Computed values

rhombohedral InAl₃(BO₃)₄ [R32] was studied in r²SCAN (remark: signs depend on the cell's orientation), where its piezoelectric coefficient e11 equals 0.40 C/m² and its piezoelectric coefficient e14 equals -0.11 C/m².
tetragonal BeCdSn₂P₄ [I4̄] was studied in r²SCAN (remark: signs depend on the cell's orientation), where its linear electrooptic coefficient r41 (ionic term) equals -0.38 pm/V, its linear electrooptic coefficient r63 (ionic term) equals -0.42 pm/V, its linear electrooptic coefficient r51 (ionic term) equals 0.04 pm/V and its linear electrooptic coefficient r13 (ionic term) equals -0.07 pm/V.
Within r²SCAN, defect chalcopyrite zinc gallium sulfide (remark: without LO-TO splitting) is found to have a highest phonon wavenumber at q = 0 (without LO–TO splitting) of 366 cm-1.
Electron carriers in orthorhombic HgCdS₂ [Pna2₁] was studied in r2SCAN + SOC (remark: The undoped crystal's own electrons and holes change the coefficient by 10 μV/K or more up to 10¹⁸ per cm³ at 900 K, and the second set's often at heavier doping and lower temperature too. Those values hang on the gap, and on giving electrons and holes the same relaxation time. r2SCAN usually makes a gap too narrow. HSE06 gives these bands a gap of 1.33 eV), where its Seebeck coefficient (1e+18 cm⁻³ doping, 600 K) equals -293 uV/K and its Seebeck coefficient (1e+19 cm⁻³ doping, 600 K) equals -126 uV/K.